compound  space group  case  functional  remark  result
perovskite-type SrTiO3 in which barium replaces 5 of the strontium atoms in 8 formula units  -  one quasi-random cell, stress-free, space group Cm  DFT-PBEsol  not checked against measurements  calculated E_gap 2.2 eV
interstitial H in amorphous Ga-Zn oxide (Ga:Zn = 1:1)  -  charge -1, as a hydroxyl whose O is bonded to Ga at 1.93 Å, Zn at 2.05 Å, with the next O 1.76 Å from H  DFT-r2SCAN  a learned potential made the glass; this method's wavenumbers just missed their lab check  harmonic O-H stretching frequency 3263 cm-1; interatomic distance of the O–H bond 0.988 Å; net Bader charge of H 0.61 e
a single Ag adatom on Cu(100) under 1.5% of biaxial tension  -  -  DFT-PBEsol  the same calculation in r2SCAN+rVV10 missed its lab check on metal adatoms  ΔE_ads from the free atom (negative = exothermic) -2.795 eV
bilayer of GaSe-type Ga2SSe (Se-Ga-Ga-S from the bottom) on H-MoTe2 midway between AbA BccB and AbA CaaC stacking  -  sites lettered from the bottom, anions in capitals, strained to a common lattice  rev-vdW-DF2  not checked against measurements  electrostatic potential difference (vacuum above minus vacuum below) -216.3 mV
gaseous tetrakis(tert-butoxo)titanium (Ti(OtBu)4)  -  Ti atom (bonded to 4 O), isolated molecule  r²SCAN on r²SCAN+rVV10 geometries  -  ground-state Bader charge of Ti 2.23 e; Bader charge of Ti with the core hole (hole charge included) 2.02 e
alpha-Al2O3  -  iron at an interstitial site, charge +3, spin 1/2, about Ci symmetry, nucleus: O with 4 Al at 1.85 to 1.97 Å, 3.27 Å from the atom with the most spin, mean of 2 alike  DFT-HSE06  -  ¹⁷O A-tensor eigenvalue of smallest magnitude -0.68 MHz; ¹⁷O principal hyperfine coupling constant (middle by magnitude) -0.70 MHz; principal component of A(¹⁷O) with the largest absolute value -1.97 MHz; core-polarization contribution to the ¹⁷O isotropic hyperfine coupling constant 0.07 MHz
elementary step SiI3N(CH3)2* + * → SiI2N(CH3)2* + I* on C54-TiSi2(111) with Si termination  -  -  rev-vdW-DF2  this method missed its lab check  energy barrier for the surface reaction from the adsorbed initial state 0.27 eV; apparent activation energy relative to the gas-phase reactant -0.65 eV
(Lu, Ta)-codoped t-ZrO2 (P42/nmc) with dopants on 12.5% and 12.5% of cation sites, respectively  -  stress-free, one quasi-random Zr24Lu4Ta4O64 cell  r²SCAN+rVV10  -  average Born effective charge of Lu 4.00 e; average Born effective charge of Zr 5.45 e; average Born effective charge of Ta 6.05 e; average Born effective charge of O -2.67 e
amorphous InGaZnO4  -  O atom (neighbours Ga at 1.87 Å (which has 4 O), Ga at 1.90 Å (4 O), In at 2.13 Å (5 O); 2.42 Å from the defect) at an O vacancy (charge +2; the missing O was bonded to 3 In and 1 Ga; nearest metals In at 2.2 Å, Ga at 2.4 Å, In at 2.4 Å, In at 2.6 Å and Ga at 3.4 Å), 1 eV broadening, energy scale calibrated to ZnO's measured peak  LAK with a full core hole on r²SCAN geometries  such values missed their lab check; a learned potential made the glass  oxygen K-edge XAS onset (0.25 Mb cross-section threshold) 532.44 eV; O K-edge XAS intensity-weighted average energy (IWAE, 528–548 eV) 538.18 eV; position of the 1st of 3 absorption peaks at the O K edge 533.6 eV; photon energy of O K-edge absorption peak 2 of 3 536.1 eV; energy of the 3rd of 3 absorption maxima at the oxygen K edge 538.7 eV
amorphous In-Zn oxide (In:Zn = 2:1)  -  O atom (of a hydroxyl; neighbours In at 2.19 Å (which has 5 O), In at 2.25 Å (6 O), In at 2.42 Å (6 O); H at 0.979 Å; 0.98 Å from the defect) at an O vacancy holding two H (charge +2; as one H on metal and a hydroxyl; the missing O was bonded to 4 In; nearest metals In at 2.1 Å, In at 2.2 Å, In at 2.7 Å, In at 3.1 Å and In at 3.5 Å)  DFT-r2SCAN  not checked against measurements; a learned potential made the glass; without the cell's charged background, about 0.2 eV higher per unit of positive charge; with the core hole its sign may differ  initial-state O 1s core-level binding energy shift relative to the O average in the defect-free film 0.62 eV; O 1s binding energy shift in the initial-state approximation, relative to the same atom without the defect 1.29 eV
an O vacancy near the interface of amorphous Al2O3 on amorphous InGaZnO4  -  5.1 Å into the amorphous Al2O3 from interface 1, total charge 0, reaction: the O vacancy + H2 → 2 H on its cations  DFT-r2SCAN  one path at one site in one model; not checked against measurements  EFS − E(site⁰) − E(H2, gas) -0.13 eV
the gas-phase ion-pair formation e⁻ + SiH2(SMe2) → SiH(SMe2)⁺ + H⁻ + e⁻  -  -  PBE0-D3(BJ)//ωB97X-D3(BJ)  not checked against measurements  reaction threshold energy from thermochemistry at 0 K 8.90 eV
monoclinic HfO2  P2_1/c  nickel on the hafnium site, net spin 2 μB at charge 0 and 1 μB at charge -1  DFT-HSE06  the spin is unsure; the host also self-traps holes; such energies were too low in their lab check  vertical absorption energy for exciting a valence band electron to the defect at charge 0 2.32 eV
hexagonal GaN  -  hydrogen–fluorine complex (H_i–F_i), charge 0, Cs symmetry, local vibrational mode: the 4th highest of 8  DFT-r2SCAN  may lie within the host's longitudinal optical band  harmonic ¹⁴N → ¹⁵N isotope shift for an N atom 1.01 Å from the defect H atom -14.4 cm-1
Al(CH3CH(CH2)CH3)2Cl(ads) on Al3Ta(110) (Al termination)  -  -  detailed balance with unit sticking on rev-vdW-DF2  this method missed its lab check on binding energies; a pose with a barely broken bond is lower; some starts fell apart, so it may be short-lived  lg(k_des/s⁻¹) at T = 200 °C 0.5; lg(k_des/s⁻¹) at T = 300 °C 3.7; lg(k_des/s⁻¹) at T = 400 °C 5.8
PdAl  P213  interstitial N  RPBE  not checked against measurements  formation energy relative to the most stable N site in the extreme Pd-rich limit, where a native defect has zero formation energy 0.00 eV; formation energy relative to the most stable N site in the extreme Al-rich limit, where a native defect has zero formation energy 0.26 eV; formation energy relative to the most stable N site, at the midpoint of the chemical potential range 0.00 eV